DFT results

Calculations on a P_{S} center in a sheet of CoTeS (1 in 12) with LDA (remark: doubtful: it includes the strain energy of another functional's geometry) yield a substitution energy of 0.8 eV.